Computed values

With r²SCAN+rVV10, we obtain for CsAgUSe3 (Cmcm) a barycentre of the filled part of the U 5f band referenced to the valence band edge E_v of -0.92 eV, an occupation n_4p per Se atom of 4.6 and a barycentre of the filled part of the Se 4p band referenced to the valence band edge E_v of -2.74 eV.
Calculations on Tl2AuBr5 (C2/m, no. 12) with r²SCAN+rVV10 yield a barycentre of the filled part of the Br 4p band referenced to the valence band edge E_v of -1.82 eV.
Calculations on CsAuPaTe3 (Cmcm, no. 63) with r²SCAN+rVV10 yield a barycentre of the filled part of the Pa 5f band referenced to the valence band edge E_v of -0.70 eV, an occupation n_5s per Te atom of 1.7, a barycentre of the filled part of the Te 5s band referenced to the valence band edge E_v of -11.35 eV, an occupation n_5p per Te atom of 4.5 and a barycentre of the filled part of the Te 5p band referenced to the valence band edge E_v of -2.75 eV.
With r²SCAN+rVV10, we obtain for KBaLaBr6 (P-31c, no. 163) a barycentre of the filled part of the La 4f band referenced to the valence band edge E_v of -0.63 eV, an occupation n_4p per Br atom of 5.6 and a barycentre of the filled part of the Br 4p band referenced to the valence band edge E_v of -0.90 eV.
Calculations on KLiSnBr6 (P-31c) with r²SCAN+rVV10 yield a barycentre of the filled part of the Br 4p band referenced to the valence band edge E_v of -1.12 eV.
Calculations on Ag3SbI2Cl6 (C2/m) with r²SCAN+rVV10 yield a barycentre of the filled part of the I 5p band referenced to the valence band edge E_v of -1.73 eV, an occupation n_3p per Cl atom of 5.4 and a barycentre of the filled part of the Cl 3p band referenced to the valence band edge E_v of -3.41 eV.
With r²SCAN+rVV10, we obtain for black orthorhombic cesium lead iodide a barycentre of the filled part of the I 5p band referenced to the valence band edge E_v of -1.60 eV.
With r²SCAN+rVV10, we obtain for CsRbCeBr6 (P-31c, no. 163) a barycentre of the filled part of the Ce 4f band referenced to the valence band edge E_v of -0.63 eV, an occupation n_4p per Br atom of 5.4 and a barycentre of the filled part of the Br 4p band referenced to the valence band edge E_v of -0.94 eV.
Calculations on KAgZrSeS2 (P2_1/m, no. 11) with r²SCAN yield a barycentre of the filled part of the Se 4p band referenced to the valence band edge E_v of -2.59 eV, an occupation n_3p per S atom of 4.8 and a barycentre of the filled part of the S 3p band referenced to the valence band edge E_v of -3.19 eV.
With r²SCAN+rVV10, we obtain for KIn5Cl6 (C2/m, no. 12) a barycentre of the filled part of the Cl 3p band referenced to the valence band edge E_v of -3.43 eV.
With r²SCAN+rVV10, we obtain for NbI2Br2Cl (P-1) a barycentre of the filled part of the Cl 3p band referenced to the valence band edge E_v of -2.72 eV.
With r²SCAN+rVV10, we obtain for AgAlTeSe (I2_12_12_1, no. 24) a barycentre of the filled part of the Te 5p band referenced to the valence band edge E_v of -2.37 eV, an occupation n_4p per Se atom of 4.7 and a barycentre of the filled part of the Se 4p band referenced to the valence band edge E_v of -2.97 eV.
With r²SCAN+rVV10, we obtain for Tl2H2S (C2/m) a barycentre of the filled part of the S 3p band referenced to the valence band edge E_v of -1.96 eV.
With r²SCAN+rVV10, we obtain for ZrGeTe3 (Pnma, no. 62) a barycentre of the filled part of the Te 5s band referenced to the valence band edge E_v of -11.24 eV, an occupation n_5p per Te atom of 4.3 and a barycentre of the filled part of the Te 5p band referenced to the valence band edge E_v of -2.78 eV.
With r²SCAN+rVV10, we obtain for Ba4Ga4SnSe12 (P-42_1c, no. 114) a barycentre of the filled part of the Sn 5s band referenced to the valence band edge E_v of -7.94 eV, an occupation n_5p per Sn atom of 2.0, an occupation n_4p per Se atom of 4.8 and a barycentre of the filled part of the Se 4p band referenced to the valence band edge E_v of -1.81 eV.
With r²SCAN+rVV10, we obtain for Rb2NaLuI6 (Fm-3m, no. 225) a barycentre of the filled part of the I 5p band referenced to the valence band edge E_v of -1.33 eV.